DFT results

Compound & Symmetry & Theory & Result \\
\hline
monoclinic C4H5GdN2O7S & P21/c & r²SCAN+rVV10 shifted to the HSE06 gap & onset of direct absorption at 1 per μm 4.83 eV; calculated onset above band gap 0.00 eV; onset of direct absorption at 10 per μm 5.10 eV; direct absorption at 589 nm 0.00 per μm; efficiency of an ideal solar cell 0.5 μm thick by direct absorption 0.0 % \\
orthorhombic Hf2Zr3Zn3 & Immm & r2SCAN & calculated band gap with spin-orbit coupling 0.00 eV \\
RhSbS & Pca21 & r²SCAN + SOC & r2SCAN gap with the coupling 1.03 eV \\
cubic CuBeCr4S8 & F-43m & r2SCAN & site moments (Cu) -0.18 μB; site moments (Be) 0.03 μB; site moments (Cr) 2.69 μB \\
monoclinic La2NiRh & P21/m & r2SCAN & colour CIELAB (L*) 81; colour CIELAB (a*) 1; colour CIELAB (b*) 4; colour CIELAB (C*) 4 \\
tetragonal MgHf2MnIr2Al2 & P-4m2 & r2SCAN & sizes of spin moments (with spin-orbit coupling, Mn) 3.83 μB \\
hexagonal LaMn2Rh3 & P6/mmm & r2SCAN & magnetic moment 0.00 μB per atom \\
monoclinic BaAg2Bi2 & P21/m & r²SCAN+rVV10 & density 8.91 g/cm³ \\
ScAgZn4 & P6/mmm & r2SCAN & daylight through a 10 nm film 34 %; width of hyperbolic range 0.00 eV; mean interband ε2 from 800 to 2500 nm 51 \\
tetragonal NaAcOBr2 & P4/nmm & r²SCAN+rVV10 shifted to the HSE06 gap & onset of direct absorption at 1 per μm 5.74 eV; calculated onset above band gap 0.22 eV; onset of direct absorption at 10 per μm 6.54 eV; direct absorption at 589 nm 0.00 per μm; efficiency of an ideal solar cell 0.5 μm thick by direct absorption 0.0 % \\
triclinic Li3FeV(PO4)2F2 & P-1 & r²SCAN+U & electron mass (along a) 2.0 m_e \\
ZrPd9Cu2 & P4/mmm & r2SCAN & formation energy -0.32 eV per atom \\